RPBE gives the (N_i + V_Al) complex in Al6Re [#63] (vacancy on the 8f Al site, in another hole beside the vacant site) (remark: not checked against measurements) a formation energy relative to that of another arrangement of the same pair of -0.35 eV, a formation energy relative to that of N's most stable site (extreme Al-rich limit, where a native defect costs no energy) of 1.35 eV, a formation energy relative to that of N's most stable site (extreme Re-rich limit, where a native defect costs no energy) of 0.77 eV and a formation energy relative to that of N's most stable site (chemical potentials midway between their two extremes) of 0.98 eV.